Calculations on As₃GaIn₃P (Pmm2) with PET-OMAD-S (machine-learned potential) yield an atomic volume of 26.1 Å³ per atom.
With GW (G0W0 from PBEsol), we obtain for AuRbSe (Cmcm) a calculated VBM–CBM gap of 2.84 eV.